Computed values

formula  case  functional  remark  quadrupole coupling C_Q of ¹⁷O [MHz]
amorphous InGaZnO4 (cooled at 270 K/ps)  O atom (bonded to 2 In and 2 Zn; 2.85 Å from the defect) at an O vacancy (charge +2; the missing O was bonded to 1 In, 1 Ga and 2 Zn; nearest metals In at 2.2 Å, Ga at 2.4 Å, Zn at 2.4 Å, Zn at 2.5 Å and In at 3.6 Å)  HSE06 on r²SCAN geometries  such values missed their lab check; a learned potential made the glass  -1.96
amorphous oxide with a metal composition of In:Ga:Zn = 4:2:3  O atom (bonded to 1 In and 2 Zn; to 1 In and 3 Zn without the defect; 3.29 Å from the defect) at interstitial H (charge -1; as a hydroxyl; nearest metals Ga at 2.4 Å, Zn at 2.6 Å, Zn at 2.8 Å, In at 2.9 Å and Ga at 3.0 Å)  HSE06 on r²SCAN geometries  such values missed their lab check; a learned potential made the glass; metals trap two of the electrons, and in HSE06 such forms are almost never as stable as charge +1  4.15